DFT results

Q: What does r2SCAN ΔSCF on r2SCAN+rVV10 geometries give for a C atom (bonded to 3 H and C) of intact adsorbed acetic acid on pristine cobalt (0001) substrate (coverage 1.19 per nm²) (remark: the hole is probably overscreened in this small cell)?
A: The BE(C 1s) relative to the Fermi edge with single-line experimental calibration is 286.05 eV.

Q: What does ωB97X-D3(BJ) give for gaseous ReCl4 (name: rhenium tetrachloride)?
A: The vibrational zero-point energy is 0.132 eV, the lowest vibrational frequency in the harmonic approximation is 55 cm⁻¹ and the harmonic wavenumber of the highest-frequency mode is 432 cm⁻¹.

Task: estimate the ωB97X-D3(BJ) result for the transition state of the gas-phase reaction HfCp2Cl2 + HOSiH2OSiH2OH → Hf(OSiH2OSiH2OH)CpCl2 + CpH (singlet path, step 2 of 2; path: direct proton transfer from the second OH; second reactant: a molecular model of a pair of neighbouring silanols; surface modeled: silica).
Answer: Hf–O distance (bond formed in the reaction) 2.21 Å, Mayer bond order for the hafnium–oxygen bond established in the course of the reaction 0.51, H–C distance (bond formed in the reaction) 1.10 Å, Mayer bond order for the hydrogen–carbon bond established in the course of the reaction 0.91, H–O distance (bond formed in the reaction) 1.21 Å and Mayer bond order for the hydrogen–oxygen bond established in the course of the reaction 0.43

Task: estimate the CCSD(T)//ωB97X-D3(BJ) result for the reaction Ag(C2H4)(g) → Ag(g) + C2H4(g) (remark: not checked against measurements).
Answer: D_0 0.09 eV

Q: What does PBEsol (partly with r2SCAN force constants) + T-matrix and Boltzmann transport give for the Ta_B defect in cubic boron nitride (charge +2, no free-carrier scattering, 1e20 defects/cm³) (remark: the same calculation in r2SCAN missed its lab check on dopants that give free carriers; the defect's scattering is probably a little low; from a small supercell, whose images affect the defect strongly)?
A: The 300 K lattice thermal conductivity with phonon MFPs boundary-limited to 20 nm is 55.1 W m⁻¹ K⁻¹, the 300 K lattice thermal conductivity with phonon MFPs boundary-limited to 100 nm is 126 W m⁻¹ K⁻¹ and the 300 K lattice thermal conductivity with phonon MFPs boundary-limited to 1000 nm is 195 W m⁻¹ K⁻¹.

Task: estimate the DFT-r2SCAN result for interstitial Na in WC (P-6m2) (remark: not checked against measurements).
Answer: heat of solution of Na from bulk sodium 11.53 eV

Task: estimate the DFT-PBEsol result for Hf0.5Zr0.5O2:Zn (Pca2₁, 9.38% cation-site substitution, 4.69% of O sites vacant for charge balance) (stress-free, one quasi-random Zr15Hf14Zn3O61 cell, single domain, axis 1 the long one and 3 along the polarization as counted from fluorite) (remark: not checked against measurements; linear only in small strains).
Answer: piezoelectric charge constant d33 -2.0 pm/V, piezoelectric charge constant d31 1.6 pm/V, piezoelectric charge constant d32 -3.1 pm/V, piezoelectric charge constant d15 3.8 pm/V, piezoelectric charge constant d24 13.0 pm/V and substrate-clamped piezoelectric response d33,f along c -2.63 pm/V

Q: What does optB88-vdW//r2SCAN+rVV10 give for the reaction Hf(NEtMe)4 → C12H31HfN4* + H* (by C-H scission; Hf(NEtMe)4 = tetrakis(ethylmethylamido)hafnium) at a full inhibitor layer of pyridine (bound by pyridine → C5H4N* + ½ H2; 4.7 per nm²) on clean (110) surface of tungsten (1.48 nm² cell) (remark: not checked against measurements; an unconfirmed saddle; the inhibitors move aside, over an unknown barrier)?
A: The energy of the transition state with respect to the separated reactants is 1.30 eV, the energy barrier with respect to the adsorbed state is 2.25 eV and the ΔETS = ETS(with inhibitor) − ETS(without inhibitor), best site on each surface is 4.03 eV.